lead germanide (PbGe₃) [P3m1] was studied in DFT-LDA, where its volume per atom equals 25.4 Å3/atom. Within GGA-PBEsol, ordered Si₀.₅Sn₀.₂₅Ge₀.₂₅O₂ [Cmm2] is found to have a lattice constant a of 6.139 Å, a cell length b of 6.275 Å, a length of lattice vector c of 5.773 Å, a calculated density of 5.607 g/cm³ and an average nearest-neighbor distance of 1.819 Å.